DFT results

(2×1) Si(100) with one chlorine atom chemisorbed on each atom of the surface dimers, etch step (*Si)2(*SiCl)Si• + CF4(g) → (*Si)2(*SiCl)SiF + CF3(g) (the dangling bond taking F from CF4), computational cell spanning 1.18 nm² in the surface plane by RPBE//r2SCAN+rVV10 (remark: not checked against measurements) → reactant adsorption energy (negative if bound) 0.08 eV, overall reaction energy (isolated reactants to isolated products) -0.23 eV, ΔE_rxn from isolated reactants to adsorbed products (before desorption) -0.11 eV, energy required to desorb the volatile reaction product -0.12 eV
amorphous SiO2 surface with a coverage of 4.1 OH/nm², etch step (*O)SiF3 + HCOOH(g) → *OH + SiF3(OCHO)(g) (HCOOH breaking the last Si-O back bond; once the site has reacted with 2 HF), initial d(Si-F) = 1.56, 1.57, 1.57 Å and d(Si-O) = 1.60 Å at the reacting Si, 1.60 Å bond broken, cell area 1.45 nm² by RPBE//r2SCAN+rVV10 (remark: not checked against measurements; one patch of a glass that a learned potential made; one site of one small amorphous model; the surface is metastable, as it has a lower form) → reactant adsorption energy (negative if bound) 0.09 eV, overall reaction energy (isolated reactants to isolated products) 0.35 eV, ΔEr for the most favorable site identified (isolated reactants → isolated products) 0.21 eV, ΔE_rxn from isolated reactants to adsorbed products (before desorption) 0.60 eV